- gas-phase dissociative ionization e⁻ + Hnacnac → nacnac⁺ (rearranged) + H + 2 e⁻, parent molecule: N,N'-dimethyl-2,4-pentanediimine (enamine), nacnac: the neutral radical of the N,N'-dimethyl-2,4-pentanediiminato ligand: B2GP-PLYP-D3(BJ)//ωB97X-D3(BJ) (remark: this method's mean absolute error is over its lab check's limit) thermochemical threshold at 0 K 8.22 eV
- gas-phase dissociative electron attachment e⁻ + Si(iPr)F3 → SiF3⁻ + iPr: B2GP-PLYP-D3(BJ)//ωB97X-D3(BJ) (remark: not checked against measurements) thermochemical threshold at 0 K 1.62 eV